With DFT-PBEsol, we obtain for the (100) facet of Ag$_{4}$Cu$_{3}$ in I4mm (thickness t = 5.6 Å) (remark: doubtful: the cells may differ in a second way, such as a distortion that only some of them made, so their differences needn't come from the stated change) a specific surface energy of 1.28 J/m².